Calculated properties

hydroxylated α-cristobalite SiO2(101) (single silanols, 4.9 OH/nm²), band of the antisymmetric deformation of CH3 bonded to C (4 modes per cell) at the reacting site after the step O-SiMe3* + AlMe2(OiPr) → O-AlMe(OiPr)* + SiMe4 (earlier: SiMe3(NMe2) binds at O-H and loses NMe2 as HNMe2), cell area 1.6 nm² by PBEsol (remark: such values missed their lab check in r2SCAN+rVV10; the product may have lower forms) -> intensity-weighted mean harmonic frequency 1416 cm^-1
polar orthorhombic (Pca21) Hf0.5Zr0.5O2 with Y on 3.12% of the cation sites and F on 1.56% of the anion sites, cell relaxed to zero stress, single Zr16Hf15YO63F SQS, all units switched together via the tetragonal structure by r2SCAN+rVV10 (remark: this method missed its lab check; real films switch at far lower fields) -> intrinsic coercive field from the maximum slope of the switching path, forward 13.5 MV/cm, intrinsic coercive field from the maximum slope of the switching path, backward 13.9 MV/cm
monoclinic hafnium(IV) oxide, complex formed by a La-for-Hf substitution and a Zr-for-Hf substitution, charge 0, spin 1/2, about C1 symmetry, nucleus: Hf with 7 O at 2.03 to 2.22 Å, 3.12 Å from the atom with the most spin by HSE06 (remark: the isotropic part lacks core polarization) -> ¹⁷⁷Hf isotropic hyperfine parameter a_iso -7.28 MHz, dipolar ¹⁷⁷Hf hyperfine coupling constant T (A∥ = a_iso + 2T) -0.32 MHz
amorphous mixed oxide of indium, gallium and zinc in the atomic proportions 3:1:1, O atom (bonded to 1 In, 1 Ga and 1 Zn; 2.41 Å from the defect) at an O vacancy with one H 2.2 Å away (charge -1; as H on metal; the missing O was bonded to 4 In; the metals nearest to the vacant site are In at 1.8 Å, In at 2.0 Å, In at 2.4 Å, In at 2.6 Å and In at 3.7 Å) by r²SCAN (remark: not checked against measurements; a learned potential made the glass; it may ionize in a larger cell; metals trap two of the electrons, and in HSE06 such forms are almost never as stable as charge +1; without the cell's charged background, about 0.2 eV higher per unit of positive charge; with the core hole its sign may differ) -> initial-state O 1s core-level shift (CLS) from the mean O binding energy in the defect-free film -0.31 eV, O 1s BE shift (initial state only, same atom, defective minus pristine) -0.05 eV
amorphous oxide of Ga and Zn in the atomic ratio 5:1, Ga atom (with a share of the trapped electrons; neighbours O at 1.89, 1.89 and 1.91 Å; nearest metal Ga at 2.41 Å; 1.41 Å from the defect) at an O vacancy (charge 0; the missing O was bonded to 3 Ga and 1 Zn; nearest metals Ga at 1.4 Å, Ga at 1.8 Å, Zn at 2.6 Å, Ga at 2.8 Å and Ga at 3.5 Å) by r²SCAN (remark: not checked against measurements; a learned potential made the glass; includes a lasting rearrangement of the glass; with the core hole its sign may differ) -> initial-state Ga 1s core-level shift (CLS) from the mean Ga binding energy in the defect-free film -0.14 eV, Ga 1s BE shift (initial state only, same atom, defective minus pristine) -0.13 eV
amorphous In-Ga-Zn oxide (In:Ga:Zn = 4:1:1), O atom (bonded to 3 In and 1 Ga; 2.57 Å from the defect) at interstitial H (charge -1; as H on metal; nearest metals In at 1.9 Å, In at 2.0 Å, In at 2.7 Å, In at 2.9 Å and In at 3.5 Å) by LAK on r2SCAN geometries (remark: such values missed their lab check; a learned potential made the glass; usually not the lowest form at this charge) -> C_Q (e²qQ/h) of ¹⁷O -2.49 MHz
amorphous mixed oxide of indium, gallium and zinc in the atomic proportions 3:2:1, O atom (bonded to 3 In and 1 Zn; 3.55 Å from the defect) at an O vacancy holding one H (charge +1; as H on metal; the missing O was bonded to 1 In, 2 Ga and 1 Zn; nearest metals Ga at 1.9 Å, In at 2.4 Å, Zn at 2.5 Å, Ga at 2.6 Å and Ga at 3.5 Å) by r²SCAN (remark: such values missed their lab check; a learned potential made the glass) -> C_Q (e²qQ/h) of ¹⁷O -2.00 MHz, EFG asymmetry parameter η 0.39
beta-gallium sesquioxide, complex formed by a Mg-for-Ga substitution and a Ga vacancy, on Ga bonded to 4 O at 1.84 Å on average and Ga bonded to 6 O at 2.00 Å on average, magnetization 2 μB per cell at charge -2 and 1 μB per cell at charge -3, not the lowest-energy form at charge -3 by HSE06 (remark: the pair isn't bound at some charges; its two charges lie on unlike sites; such barriers missed their lab check, and real ones can be far lower) -> Marcus barrier for electron capture in charge state -2 0.02 eV
Al(N(CH3)2)Cp adsorbed on Al-terminated NiAl(100) by rev-vdW-DF2 (remark: an adsorbate's ring lies on the surface, and has nearly left its metal) -> net QTAIM charge on the adsorbate -3.06 e, work function change upon adsorption at one adsorbate per 1.0 nm² -0.50 eV, highest harmonic vibrational frequency of the adsorbate 3034 cm^-1
MgAl2O4 spinel [Fd-3m], Sb on Mg's site by DD-RSH-CAM -> nearest-neighbour Sb–O distance, charge state +3 1.85 angstrom, off-centre displacement of the Sb atom at charge +3 0.00 angstrom, nearest-neighbour Sb–O distance, charge state +2 1.96 angstrom, off-centre displacement of the Sb atom at charge +2 0.01 angstrom, nearest-neighbour Sb–O distance, charge state +1 2.07 angstrom, off-centre displacement of the Sb atom at charge +1 0.01 angstrom
diffusion of the interstitial H along the Σ11 (113)[1-10] symmetric tilt grain boundary in fluorite CoSi2 by PBEsol (remark: not checked against measurements) -> defect segregation energy, E_seg, from the CoSi2 bulk to the boundary (negative for attraction) -0.45 eV
gaseous ZnMe(CH2tBu), name: methyl(neopentyl)zinc by G0W0@ωB97X-D3(BJ)//ωB97X-D3(BJ) (remark: not checked against measurements) -> ionization energy of occupied level 8, counted from the highest, degenerate levels grouped 13.7 eV, ionization energy of occupied level 9, counted from the highest, degenerate levels grouped 14.0 eV, ionization energy of occupied level 10, counted from the highest, degenerate levels grouped 15.1 eV, ionization energy of occupied level 11, counted from the highest, degenerate levels grouped 15.3 eV, ionization energy of occupied level 12, counted from the highest, degenerate levels grouped 16.3 eV, ionization energy of occupied level 13, counted from the highest, degenerate levels grouped 16.5 eV
tungsten silicide [I4/mmm], Hf-for-Si substitution by optB86b-vdW on r2SCAN geometries (remark: not checked against measurements; may not be converged with the cell's size) -> dissolution energy of Hf with elemental bulk Hf and Si as reference states 1.82 eV
bare Ge(100), with buckled dimers (p(2×2)), C atom (in CH2; bonded to 2 H, and to 2 Ge of the surface) of reacted CH2 (inserted into a surface Ge-Ge bond), coverage 0.78 per nm² by HSE06 ΔSCF on r2SCAN+rVV10 geometries (remark: other products may be lower) -> binding energy Eb of the carbon 1s level with respect to the vacuum level of the surface without adsorbates (calibrated to one measured line) 288.34 eV
β-trisilicon tetranitride [P63/m], Ta interstitial, net magnetization 3 μB (q = +2), 2 μB (q = +1) by DD-r2SCAN (remark: such barriers missed their lab check, and real ones can be far lower) -> Marcus barrier for electron capture in charge state +2 2.40 eV
zinc monoxide, complex formed by a N-for-O substitution and a Na-for-Zn substitution, charge +2, spin 1, about C1 symmetry, nucleus: O with 1 N at 1.25 Å, 1 Zn at 2.11 Å and 1 Na at 2.21 Å, 1.25 Å from the atom with the most spin by r2SCAN on HSE06 geometries -> ¹⁷O nuclear quadrupole coupling e²Qq/h -7.24 MHz, ∫(ρ↑ − ρ↓) dV over the atom's Voronoi cell 0.590 electrons
dissociation of Al(CH3)3* into Al(CH3)2* and CH3* on the Rh(211) surface precovered with CH3 at 7.5 nm⁻², surface cell area 1.07 nm² by harmonic transition-state theory on optB88-vdW//rev-vdW-DF2 (remark: the same calculation in rev-vdW-DF2 missed its lab check on clean surfaces' barriers; the layer rearranges into a higher form than its reference, and a lower one may exist; may be too fast, as any rise to the separated fragments isn't counted) -> log10 of the reactive sticking coefficient at 300 °C, neglecting site blocking by the layer -13.5
initial complex formed between IrCl(CO)3 and SiF2 in the gas phase en route to the insertion product Ir(SiClF2)(CO)3, spin multiplicity 1 by PBE0-D3(BJ)//ωB97X-D3(BJ) (remark: not checked against measurements) -> relative enthalpy at 298 K (vs. separated reactants) -91.6 kJ mol⁻¹
Ru/o-HfO2/Ru stack in short circuit ((111)-oriented Pca2_1 film, (0001)-oriented metal), hcp ruthenium constrained to the film's in-plane cell, film 10 cationic layers thick, one domain, sharp interfaces, polarization defined against the cubic fluorite parent by r2SCAN+rVV10 (remark: not checked against measurements) -> through-thickness electric field in the film (positive along P, negative against it) 1.1 MV/cm
amorphous oxide of Ga and Zn in the atomic ratio 1:2, Ga atom (neighbours O at 1.83, 1.89, 1.91, 1.92 and 2.11 Å; nearest metal Ga at 2.71 Å; 4.63 Å from the defect) at an O vacancy (charge +1; the missing O was bonded to 2 Ga and 1 Zn; nearest metals Zn at 1.4 Å, Ga at 2.1 Å, Ga at 2.5 Å, Ga at 2.7 Å and Ga at 3.3 Å) by HSE06 on r2SCAN geometries (remark: not checked against measurements; a learned potential made the glass; this method's Ga and In couplings were 30 to 70% too small in two measured radicals; the isotropic part lacks core polarization; this form is never the stable one in HSE06) -> ⁶⁹Ga isotropic HFC constant 35.3 MHz, smallest-magnitude principal value of the ⁶⁹Ga hyperfine tensor 34.3 MHz, ⁶⁹Ga hyperfine principal value (intermediate in magnitude) 34.9 MHz, principal ⁶⁹Ga HFCC (largest in magnitude) 36.6 MHz
vitreous GeS2, reaction S-S + HBr → S-Br + H-S of one molecule with one S-S bond, lowest located in a site search for this bond type by PBE0-D3(BJ) on r2SCAN+rVV10 geometries (remark: barely checked against measurements; a learned potential made the glass; probably about 0.2 eV too low, to judge by coupled cluster on molecules) -> ETS (vs. free gas + empty glass) 0.75 eV
Be-substituted GaAlAs2 (P-4m2, 6.25% of Al atoms replaced, dopant density 6.8×10²⁰ cm⁻³), chemically ordered alloy, periodic neutral impurities, r2SCAN lattice of the undoped host by r²SCAN (remark: the same calculation in HSE06 missed its lab check) -> relative change in the optical effective mass due to spin-orbit coupling for the undoped host at the same hole density in the rigid-band approximation 23 %
p(2×2)-O on Ru(0001) at a quarter monolayer in hcp hollows, band of the skeletal bend at N bonded to two C, Ru and Ti (mixed with the Ti-N stretch of N bonded to two C, Ru and Ti; the higher in wavenumber of 2 such; one mode per cell) at the reacting site after the step Ti(NMe2)4 → Ti(NMe2)3* + NMe2*, cell area 1.0 nm² by PBEsol (remark: not checked against measurements; the product may have lower forms) -> IR band intensity per simulation cell (electric field along the surface normal) 0.0 km/mol
O-vacancy center near the dielectric/semiconductor interface of HfO2/SiO2/s-Si0.75Ge0.25(001) (strained to Si), 0.3 Å into the Si0.75Ge0.25 from interface 1, the upper (001) face of Si0.75Ge0.25 against SiO2, total charge 0, reaction: Si-Si + H2S → Si-SH + H-Si by RPBE + transition-state theory with a kT/h prefactor (remark: one path at one site in one model; an end point may not be fully relaxed; more than one step, with one saddle converged; not checked against measurements) -> order of magnitude, log10(k/s⁻¹), of the forward rate with zero-point vibrational energy correction at 125 °C -6.1, order of magnitude, log10(k/s⁻¹), of the forward rate with zero-point vibrational energy correction at 400 °C 1.9
wurtzite ZnO with gallium substituted on 12.5% of cation sites and a compensating cation-vacancy concentration of 6.25% of cation sites, fully relaxed, one Zn39Ga6O48 SQS, lowest unconstrained polarization switching pathway found for 48 f.u. by r²SCAN (remark: not checked against measurements) -> energy barrier to polarisation reversal, ΔEb 48.5 meV per formula unit
clean (100) surface of copper, surface Cu atom (bonded to 8 Cu, and to C of the adsorbate; 0.1 Å above the adsorbate-free surface's top heavy atom; one of 2 alike) beside the adsorbed product of the step AlMe3 → AlMe2* + Me*, surface concentration Γ = 0.99 nm⁻² by r2SCAN on r2SCAN+rVV10 geometries (remark: the product may have lower forms) -> net Bader charge of the copper atom in the ground state 0.16 e, Q_Bader of Cu (final state, incl. core-hole charge) 0.65 e, initial-state Cu 2p3/2 CLS range over like atoms (max − min) 0.14 eV
one Ar atom on free-standing monolayer 1H-WSe2 with one Se vacancy in the upper face by rev-vdW-DF2 on r2SCAN+rVV10 geometries (remark: r2SCAN+rVV10 missed its lab check on the few such cases measured) -> physisorption energy on the upper side, negative if bound -0.093 eV
reaction Al(N(CH3)2)3* → Al(N(CH3)2)2* + N(CH3)2* on Al-terminated RuAl(100) precovered with 14.9 Al per nm², surface cell area 1.61 nm² by rev-vdW-DF2 (remark: this method missed its lab check on clean surfaces' barriers; the layer is metastable) -> transition-state level on the energy profile, with the gas-phase reactant as zero -1.49 eV, ΔETS relative to the clean surface (gas-phase reference for both) 0.67 eV
Ta5N6 [P63/mcm], F interstitial, in equilibrium with F2 at 1 bar, compound phases excluded by r²SCAN (remark: not checked against measurements; the real crystal is probably full of vacancies, unlike this ideal one) -> log10 of the fluorine solubility (atoms per host atom) at 400 °C -2.5, log10 of the fluorine solubility (atoms per host atom) at 800 °C -3.3
reaction of Si(OH)2F–OSi(OH)3 (model compound for SiO2) with H3PO4 and the H3O⁺ ion that cleaves the Si–O linkage in water, associative reaction path, 1 M etchant as a preformed complex, 3 added explicit waters by r2SCAN-D4/SMD//B3LYP-D4 (remark: this method missed its lab check) -> Gibbs free energy of association of the separated reactants into the reactant complex at 25 °C 4.2 kJ mol⁻¹, ΔG‡(TS1) vs. separated reactants (Si–O formation, 25 °C) 47.6 kJ mol⁻¹, relative Gibbs energy of intermediate 1 (adduct, 25 °C, separated reactants = 0) 31.8 kJ mol⁻¹, Gibbs free energy change from the isolated reactants to the second transition state (hydrogen transfer) at 25 °C 54.1 kJ mol⁻¹, ΔG of the second intermediate vs. separated reactants (adduct, 25 °C) 53.7 kJ mol⁻¹, ΔG(TS3, Si–O cleavage) vs. separated reactants at 25 °C 55.0 kJ mol⁻¹
reaction SiH2CH3* → SiHCH3* + H* on Si-terminated ZrSi2(021) (axes c < a < b) by rev-vdW-DF2 (remark: this method missed its lab check) -> transition-state energy relative to the adsorbed reactant 0.46 eV
O-vacancy defect near the interface between GeO2 and Ge(001), distance to interface 1 = 2.7 Å, in a-GeO2, Ge coordination number 2 by HSE06 (remark: one site in one model; includes a wider rearrangement of the stack; the carrier is trapped on other atoms nearby; its rebonding leaves an atom further out short of a bond; not converged with the cell's size; a charge may be bound only by the small cell; this method missed its lab check) -> effective correlation energy U (negative for negative-U behavior), charge state -1 -0.85 eV